RPBE predicts that Al substituting for Cu at the Σ5 (310)[001] symmetric tilt grain boundary in θ-CuAl<sub>2</sub> (one antisite atom per 0.91 nm²) (remark: not checked against measurements) has a Rice-Wang change in work of separation per antisite atom, with the antisite atom at its most stable site on either fracture surface (negative = embrittling) of -0.73 eV.
transition-state theory on ωB97M-V//r2SCAN+rVV10 predicts that the reaction PhPO3H2 → C6H6O3P* + H* (by O-H scission, opening one of the surface's Si-O bonds; PhPO3H2 = phenylphosphonic acid) on a-SiO<sub>2</sub> (4.1 OH/nm²) (1.45 nm² cell, gas at 10 Pa) (remark: r2SCAN+rVV10 missed its lab check on sticking probabilities; one patch of a glass that a learned potential made; the slab has a lower form; with estimated vibrations) has a lg(k/s⁻¹) for the reaction starting from the adsorbed state, 250 °C of 0.0.
ωB97M-V/SMD//B3LYP-D4 with no outer waters gives [Cu(C<sub>3</sub>H<sub>4</sub>N<sub>2</sub>)(H<sub>2</sub>O)<sub>2</sub>]+ in water (distorted T-shaped, singlet, ligand bound by 1 ring N, protonated at ring N; ligand, in any protonation state: imidazole) a HOMO energy of -8.844 eV, a LUMO eigenvalue (state may have diffuse character) of 0.556 eV, a continuum solvation energy of -261.0 kJ mol⁻¹ and an electric dipole moment with respect to the center of mass of 4.77 D.
HISS gives interstitial O<sub>2</sub> in a-InGaZnO<sub>4</sub> (cooling rate 3 K/ps) (at a site beside a void where it rests at charge 0 as a triplet O2 molecule, with O bonded to In at 2.58 Å, and O bonded to no metal, Fermi level at the conduction band minimum, against O2 gas) (remark: a learned potential made the glass; not checked against measurements, and a related check on crystals missed; without dispersion; one site in one model) a formation energy at charge 0 of 1.17 eV, a formation energy at charge -1 of -0.32 eV and a formation energy at charge -2 of -1.55 eV.
r2SCAN+rVV10 on rev-vdW-DF2 geometries gives an ordered monolayer of the thiol C10H5F17S (R-SH → RS* + ½ H2, R = 1H,1H,2H,2H-perfluorodecyl) on (100) face of bare copper (3.16 molecules per nm², 1 per cell) (remark: not checked against measurements; without the metal adatoms that real thiolates bind) an energy change per molecule on reaction of the gas with the uncoated surface (negative if energy is released) of -2.59 eV.
r2SCAN+rVV10 gives a freestanding ZrO<sub>2</sub> membrane with (001) faces and 6 cation layers, derived from the monoclinic P21/c polymorph (with 1 × (O replaced by 2 F) on each face per 27 Å² cell) (remark: not checked against measurements) a bond length averaged over cation layer 1 as counted from each of the two surfaces of 2.093 Å, a bond length averaged over cation layer 2 as counted from each of the two surfaces of 2.144 Å and a bond length averaged over cation layer 3 as counted from each of the two surfaces of 2.143 Å.
ωB97M-V/SMD//B3LYP-D4 gives the aqueous-phase reaction of Si(OCH<sub>2</sub>CH<sub>3</sub>)<sub>3</sub>-OCH<sub>2</sub>CH<sub>3</sub> with water that breaks the Si–O bond (3 further explicit waters, in pure water, associative path) (remark: this method missed its lab check; the change with temperature is unreliable) a Δ‡G at 80 °C (greatest increase from the reactants or any preceding local minimum) of 112.5 kJ mol⁻¹, a base-10 logarithm of the per-bond Eyring rate (s⁻¹) in neat water at 80 °C of -3.8, a Δ‡G at 160 °C (greatest increase from the reactants or any preceding local minimum) of 128.9 kJ mol⁻¹ and a base-10 logarithm of the per-bond Eyring rate (s⁻¹) in neat water at 160 °C of -2.6.
scalar-relativistic r2SCAN gives a neutral P atom interacting with a neutral Ar atom in vacuum (lowest electronic state found, spin-unrestricted) a ⟨S²⟩ at 1 Å of 0.76, a ⟨S²⟩ at 1.1 Å of 0.76, a ⟨S²⟩ at 1.2 Å of 0.76, a ⟨S²⟩ at 1.3 Å of 0.76, a ⟨S²⟩ at 1.4 Å of 0.76 and a ⟨S²⟩ at 1.5 Å of 0.76.
optB88-vdW//r2SCAN+rVV10 predicts that the reaction AlHMe2 → C2H6Al* + H* (by C-H scission, with the H going to the surface's N; AlHMe2 = hydridodimethylaluminium) on clean TiN(100) (1.16 nm² cell) (remark: r2SCAN+rVV10 missed its lab check on barriers) has an activation barrier relative to the adsorbed state of 1.59 eV and an apparent barrier (transition state vs. separated reactants) of -0.72 eV.
scalar-relativistic LDA gives a neutral Be atom interacting with a neutral Si atom in vacuum (lowest electronic state found, relative to the separate atoms) (remark: not checked against measurements) an interatomic potential at 2 Å of -2.122 eV.
a collision-limit estimate on ωB97M-V//PBE0-D3(BJ) gives the gas-phase reaction SnCl2(OH2) → SnCl2 + H2O (remark: not checked against measurements) an upper-bound log10 k(p→∞) at 200 °C, with k in s⁻¹ of 9.7, an upper-bound log10 k(p→∞) at 300 °C, with k in s⁻¹ of 10.9 and an upper-bound log10 k(p→∞) at 400 °C, with k in s⁻¹ of 11.8.
optB88-vdW//rev-vdW-DF2 predicts that the reaction 2 IrAl(s) + Ir(CH2CHCH2)(CO)3(g) → Al2O3(s) + 3 Ir(s) + 19/4 C(s) + 5/4 CH4(g) (remark: this method missed its lab check, putting depositions too far uphill) has a ΔE<sub>rxn</sub> (electronic) of -10.53 eV, a free energy change of the reaction at 200 °C, 1 bar of each gas of -9.72 eV, a free energy change of the reaction at 300 °C, 1 bar of each gas of -9.56 eV and a free energy change of the reaction at 400 °C, 1 bar of each gas of -9.38 eV.